{"compound": "gas-phase reaction Hf(OMe)3(OSiMe3) → Hf(OMe)3 + OSiMe3", "method": "a collision-limit estimate on ωB97M-V//PBE0-D3(BJ)", "remark": "not checked against measurements", "log10 of an upper bound on the high-pressure rate constant in s⁻¹ at 200 °C": -42.5, "log10 of an upper bound on the high-pressure rate constant in s⁻¹ at 300 °C": -31.5, "log10 of an upper bound on the high-pressure rate constant in s⁻¹ at 400 °C": -23.7}
{"compound": "OsAl", "space_group": "Pm-3m", "system": "free-standing 1.05 nm thick (100) film, 7 atomic layers, both faces Al-terminated", "method": "PBEsol on rescaled r²SCAN geometries", "Fermi-level DOS per atom [states/(eV atom)]": 0.571}
{"compound": "Ni interstitial in a-ZrSiO4", "system": "charge state q = +1, lowest-energy site per supercell, averaged over supercells", "method": "r2SCAN", "remark": "this method missed its lab check; a learned potential made the glass", "distance from Ni to its nearest neighbor [Å]": 1.92}
{"compound": "AlCpCl2 adsorbed on Al-terminated D023-ZrAl3(110)", "method": "rev-vdW-DF2", "smallest bond length between Al of the adsorbate and Zr of the surface [Å]": 2.81, "minimum Al-Al bond length between adsorbate and surface [Å]": 2.83, "smallest bond length between Cl of the adsorbate and Al of the surface [Å]": 2.37, "d_Al–C of the adsorbed species [Å]": 2.09, "longest C-C bond length in the adsorbate [Å]": 1.45, "longest intra-adsorbate Al-Cl bond length [Å]": 2.43}
{"compound": "reaction Ni(iPr-dad)2* → Ni(iPr-dad)* + iPr-dad* on Al/Ni-terminated NiAl(110) precovered with 7.3 CH3 per nm²", "system": "1.64 nm² cell, iPr-dad: 1,4-diisopropyl-1,4-diazabutadiene", "method": "r²SCAN+rVV10//rev-vdW-DF2", "remark": "the same calculation in rev-vdW-DF2 missed its lab check on clean surfaces' barriers", "transition-state energy relative to the adsorbed reactant [eV]": 1.77, "energy of the activated complex relative to the reactant in the gas phase [eV]": 0.98}
{"compound": "Bi at the Σ13 (510)[001] symmetric tilt grain boundary in bcc Mo", "system": "one impurity atom per 0.76 nm²", "method": "PBEsol", "remark": "the same calculation in r2SCAN missed its lab check", "minimum segregation energy over all sites, relative to a substitutional site in bulk Mo (negative if bound) [eV]": -1.92}
{"compound": "wurtzite GaN", "space_group": "P63mc", "system": "Rh on Ga's site, charge +1, spin 1/2, about C1 symmetry, nucleus: Ga with 4 N at 1.93 to 1.99 Å, 3.24 Å from the atom with the most spin", "method": "r²SCAN on HSE06 geometries", "remark": "the isotropic part lacks core polarization; in a test radical the isotropic part was over 25% off the all-electron value", "A_iso(⁶⁹Ga) [MHz]": 34.3, "dipolar hyperfine coupling T(⁶⁹Ga) (A∥ = A_iso + 2T) [MHz]": 2.21}
{"compound": "H3PO4-mediated hydrolytic scission of the Si–O bond in aqueous SiF3-OGa(OH)2(H2O) (a molecular model of gallium silicate)", "system": "1 M etchant, 3 more waters treated explicitly, associative channel", "method": "ωB97M-V/SMD//B3LYP-D4", "remark": "this method missed its lab check; the change with temperature is unreliable; the vibrations don't confirm a saddle; the metal has fewer neighbors than in many solids, so may react far more easily than its film; the metal may hold too few waters; forms with a further bridge, which can be much lower, were left out", "overall free-energy barrier ΔG‡ (80 °C, largest climb from the reactants or any earlier minimum, even an off-pathway one) [kJ mol⁻¹]": 31.8, "per-bond log10 TST rate (rate in s⁻¹) for 1 M etchant at T = 80 °C": 8.2, "overall free-energy barrier ΔG‡ (160 °C, largest climb from the reactants or any earlier minimum, even an off-pathway one) [kJ mol⁻¹]": 43.3, "per-bond log10 TST rate (rate in s⁻¹) for 1 M etchant at T = 160 °C": 7.7}
{"compound": "zirconium at the coincidence-lattice interface between Cu(111) and the C-terminated (-1-1-1) face of cubic 3C-SiC", "system": "substituting at the most open Cu lattice site, areal density one solute per 0.72 nm², 13:9 cell matching, rotation angle 13.9°, SiC in-plane strains of -1.4% and -1.4%", "method": "r2SCAN", "remark": "not checked against measurements; an idealized interface, with no sites tried inside the SiC", "dopant or impurity segregation energy, bulk Cu substitutional site as zero (negative if trapped) [eV]": -0.12}
{"compound": "diffusion of the pair of substitutional Mn and a vacancy on Al sites along the Σ3 (111)[1-10] symmetric tilt grain boundary in CsCl-type IrAl", "method": "RPBE", "remark": "not checked against measurements", "barrier height for diffusive migration along [1-10] [eV]": 1.18, "barrier height for diffusive migration along [11-2] [eV]": 1.18, "minimum migration barrier over directions, relative to the bulk value [eV]": -1.60, "migration barrier in the easiest direction minus the bulk's, plus the segregation energy [eV]": 0.04}
{"compound": "amorphous In-Ga-Zn oxide (In:Ga:Zn = 1:3:6)", "system": "O atom (bonded to 1 Ga and 2 Zn; 3.85 Å from the defect) at an O vacancy with one H 4.2 Å away (charge -1; as H on metal; the missing O was bonded to 1 Ga and 3 Zn; the metals nearest to the vacant site are Zn at 1.4 Å, Zn at 1.4 Å, Zn at 1.6 Å, Zn at 3.4 Å and Zn at 3.4 Å)", "method": "HSE06 on r²SCAN geometries", "remark": "such values missed their lab check; a learned potential made the glass; metals trap two of the electrons, and in HSE06 such forms are almost never as stable as charge +1", "¹⁷O C_Q [MHz]": 5.75}
{"compound": "rhombohedral LaAlO3", "space_group": "R-3c", "system": "vacancy of Al, net spin 3 μB at charge +2 and 2 μB at charge +1", "method": "HISS", "remark": "the same atoms are lower as another defect; the spin is unsure; such barriers missed their lab check, and real ones can be far lower", "non-radiative electron-capture barrier by Marcus theory, starting from charge state +2 [eV]": 2.22, "classical hole-capture energy barrier from the crossing of the configuration-coordinate curves, initial charge +1 [eV]": 0.02, "Marcus barrier height for hole trapping at the defect with charge +1 [eV]": 0.03}
{"compound": "bare Rh(111)", "system": "loss peak (mostly the antisymmetric B-F stretch of F bonded to B) in the infrared difference spectrum (after less before, reacting groups only, field normal to the surface, 20 cm-1 line width) of the step F* + BF2* → BF3 (earlier: BF3 dissociates at its bond to F), 1.0 nm² cell", "method": "r²SCAN+rVV10", "remark": "such values missed their lab check in r2SCAN+rVV10; the product may have lower forms", "harmonic wavenumber [cm-1]": 1183}
{"compound": "near-interface V_C for SiO2 on polar-face 4H-SiC (model 3)", "system": "depth 3.2 Å in 4H-SiC from interface 2, C-face (000-1) 4H-SiC/SiO2, 4-fold Si-coordinated site", "method": "HSE06", "remark": "one site in one model; a nearby site is lower; a lower state of another sort isn't counted; includes a wider rearrangement of the stack; involves a charge that breaks a bond of the interface's own; this method missed its lab check", "effective correlation energy U for defect charge q = +1 [eV]": -0.28}
{"compound": "initially bare 4H-SiC(11-20) after adsorption of 7.5 HBr per nm²", "system": "removal of one surface atom as CBr4(g), 1.07 nm² slab cell", "method": "HSE06//r²SCAN+rVV10", "remark": "not checked against measurements; an upper bound", "energy of removal at the most favourable site found, using surface ligands where any are needed [eV]": 10.05}
{"compound": "bromine-passivated Ge(100)-2×1 surface with one bromine atom on each dimer atom", "system": "etch step (*Ge)GeBr3 + HBr(g) → *GeH + GeBr4(g) (HBr breaking the last Ge-Ge back bond; once the site has reacted with 2 Br2), A_cell = 1.28 nm²", "method": "HSE06-D3(BJ)//r²SCAN+rVV10", "remark": "includes the strain of a crowded layer; its k-points omit Γ, so the gap may be too wide", "calculated HOMO–LUMO gap of the thin slab before the step, including surface states [eV]": 1.46, "vacuum-referenced highest occupied eigenvalue of the slab prior to the step [eV]": -6.50, "lowest unoccupied orbital energy of the initial slab on the absolute vacuum scale [eV]": -5.04}
{"compound": "amorphous In-Ga-Zn oxide (In:Ga:Zn = 1:4:1)", "system": "O atom (bonded to 3 Ga; to 4 Ga without the defect; 3.89 Å from the defect) at interstitial H (charge -1; as H on metal; nearest metals Ga at 1.6 Å, Zn at 2.4 Å, Ga at 2.8 Å, Zn at 2.9 Å and Ga at 3.0 Å)", "method": "LAK on r²SCAN geometries", "remark": "such values missed their lab check; a learned potential made the glass; usually not the lowest form at this charge", "¹⁷O C_Q [MHz]": -4.06}
{"compound": "Ru2Al3", "space_group": "I4/mmm", "system": "Fe migration by the vacancy mechanism, on Ru's site, paired with a vacancy of Ru, rich limits set by the pure elements or spontaneous vacancies, ignoring other compounds", "method": "PBEsol on r²SCAN geometries", "remark": "the same calculation in r2SCAN missed its lab check; an upper bound; diffusion in real samples may be far faster", "Q with thermal equilibrium vacancies (Ru-rich limit) [eV]": 5.37, "Q with thermal equilibrium vacancies (Al-rich limit) [eV]": 3.69}
{"compound": "α-AlF3(01-12) with one added AlF3 unit", "system": "reaction Al* + DME(g) → Al(DME)* (DME = 1,2-dimethoxyethane) at the added Al atom (originally bonded to 5 F), 1.92 nm² cell", "method": "r²SCAN+rVV10", "remark": "not checked against measurements; a state may be metastable", "ligand-uptake reaction energy [eV]": -2.09}
{"compound": "bare monoclinic HfO2(-111)", "system": "N atom (in C6H4N3; bonded to N and C) of reacted benzotriazole (split into C6H4N3 (on Hf) and H (on O)), coverage 0.76 per nm²", "method": "HSE06 ΔSCF on r²SCAN+rVV10 geometries", "remark": "its lab check passed, but had no case like this; other products may be lower", "N 1s core ionization energy (relative to the vacuum level of the surface with no adsorbate, calibrated using one experimental peak) [eV]": 404.31}
{"compound": "amorphous SiO2 containing one OH for every six silicon atoms (simulated as Si36O75H6)", "system": "reaction Si-OH + HBr → Si-Br + H2O of one molecule with one Si-OH bond, for one reaction site picked to give a low-energy transition state, where O joining 1 H and 1 Si at 125° is displaced from Si bonded to 4 O, breaking a 1.61 Å bond", "method": "transition-state theory on r²SCAN+rVV10", "remark": "not checked against measurements; the glass is a bond-switching model; may be several orders of magnitude too high; the highest of 2 saddles; no tunnelling or back reaction", "log10(k/s⁻¹) at 25 °C, with the molecule already next to the bond": -3.1, "reaction rate per bond at 25 °C in equilibrium with a gas reservoir at 1 bar (log10 of the value in s⁻¹)": -8.0}
{"compound": "interstitial nitrogen impurity just beneath the (100) face of tungsten", "system": "energetically most favourable site 2.15–4.3 Å into the slab, at 1.2 N atoms per square nanometre", "method": "rev-vdW-DF2", "maximum host-atom displacement Δr_max [Å]": 0.34, "host-lattice strain energy [eV]": 1.60}
{"compound": "hydroxylated anatase TiO2(001) surface (4.7 terminal OH/nm²)", "system": "O atom (bonded to Mo) of intact adsorbed MoOCl4, adsorption density 0.78 nm⁻²", "method": "HSE06 ΔSCF on r²SCAN+rVV10 geometries", "remark": "its lab check passed, but had no case like this; the real surface's full reconstruction is left out; less sure, as electrons probably drifted into a level that the hole pulls down", "O 1s core ionization energy (relative to the vacuum level of the surface with no adsorbate, calibrated using one experimental peak) [eV]": 537.69, "O 1s binding energy shift relative to the substrate peak [eV]": 1.93}
{"compound": "the reaction HI* → H* + I* on Si-terminated tetragonal WSi2(112) precovered with 4.8 Cl per nm²", "system": "1.24 nm² cell", "method": "RPBE//rev-vdW-DF2", "remark": "not checked against measurements; the surface itself rearranges; the layer rearranges into a higher form than its reference, and a lower one may exist", "reaction energy for separately adsorbed reactants and products [eV]": -0.71}
{"compound": "monoclinic ZrO2", "system": "C–Ga complex (C_O–Ga_Zr), charge +2, spin 1/2, on the O site with 3 Zr at a mean 2.09 Å, about C1 symmetry, nucleus: O with 1 C at 1.34 Å and 2 Zr at 2.10 to 2.40 Å, 1.34 Å from the atom with the most spin", "method": "HSE06", "site-projected net spin of p character (PAW sphere) [electrons]": 0.081}
{"compound": "indium gallium oxide (amorphous, 1 In per 5 Ga)", "system": "In atom (bonded to 6 O; 3.46 Å from the defect) at interstitial H (charge +1; as a hydroxyl; nearest metals Ga at 2.4 Å, Ga at 2.5 Å, Ga at 2.6 Å, Ga at 3.0 Å and Ga at 3.4 Å)", "method": "r2SCAN", "remark": "such values missed their lab check, which had only other elements; a learned potential made the glass", "¹¹⁵In NQCC (C_Q) [MHz]": 191, "asymmetry η_Q of the quadrupole coupling tensor": 0.62}
{"compound": "wurtzite AlN", "system": "vanadium-for-Al substitution, lowest-energy configuration for each charge state", "method": "HSE06", "remark": "not checked against measurements", "V_rel (q = 0) [Å3]": 3.6, "dE_f/dε for biaxial strain in the (001) plane, tension positive, q = 0 [meV/%]": -100, "slope of defect formation energy vs. axial tensile strain, uniaxial stress in the [100] direction, q = 0 [meV/%]": -36}
{"compound": "first transition state (TS1) of Si–Ge bond cleavage by H2O, assisted by H3PO4, in the SiH(GeH3)(OH)-GeH3 cluster model of SiGe in water", "system": "3 further explicit waters, etchant at 1 mol/L, direct path with no adduct; at this point: Si-O forms, Si-Ge breaks and H transfer", "method": "ωB97M-V/SMD//B3LYP-D4", "Si-Ge WBO (bond to leaving group)": 0.33, "IAO net charge q(Si) of the central atom [e]": 1.11, "partial charge on the leaving germanium from intrinsic atomic orbital analysis [e]": -0.29, "bond order (Wiberg) of the nascent Si–O bond": 0.63}
{"compound": "Mo at the Σ9 (114)[1-10] symmetric tilt grain boundary in fcc Ir", "system": "substituting for Ir, 3.19 solute atoms per nm²", "method": "r2SCAN", "remark": "a lower structure may exist", "d_min(Mo-Ir) [Å]": 2.64, "shortest Mo–Mo interatomic distance [Å]": 2.72, "Bader charge on the molybdenum solute [e]": 1.07, "GB expansion along the plane normal, referenced to the clean GB [Å]": 0.00}
{"compound": "Ga2O3", "space_group": "R-3c", "system": "corundum-type structure, in tension along [10-10], other stresses relaxed", "method": "r2SCAN", "remark": "not checked against measurements", "ε_eng at peak tensile stress [%]": 10}
{"compound": "Si on Hf's site near the interface of monoclinic HfO2(001) on amorphous SiO2", "system": "site 0.4 Å inside monoclinic HfO2, counted from interface 2, coordinated to 7 O", "method": "HSE06", "remark": "one site in one model; shallow levels aren't counted; includes a wider rearrangement of the stack", "favored charge state at E_F = E_V of monoclinic HfO2 [e]": 2, "charge state of lowest formation energy, Fermi level at the CBM of monoclinic HfO2 [e]": -2}
{"compound": "interstitial H near the Si(001)/Si2N2O interface", "system": "d = 1.3 Å into Si from interface 2, 2-fold Si coordination for q = +1, 1-fold for q = -1", "method": "TASK", "remark": "one site in one model; the same calculation in HSE06 missed its lab check", "defect level (+1/0) above E_V of silicon [eV]": 0.72, "defect level (0/-1) above E_V of silicon [eV]": 0.72}